Formula & Symmetry & Method & Remark & Electronic thermal conductivity by Wiedemann Franz at 300 K [W/(m K)] & Bulk over shear modulus & Longitudinal sound speed [km/s] & Transverse sound speed [km/s] & Mean sound speed [km/s] & Debye temperature [K] & Minimum lattice thermal conductivity [W/(m K)] \\
\hline
Sc6Rh7Al16 & Fm-3m & r2SCAN & metallic, and in good metals electrons carry most of the heat & 7.8 & 1.83 & 6.87 & 3.87 & 4.30 & 508 & 1.3 \\